DFT results

Formula, Symmetry, Case, Functional, Mean electron effective mass [m_e]
ScOCl, Pmmn, "two-dimensional structure, 3-layer-thick film", rVV10, 1.29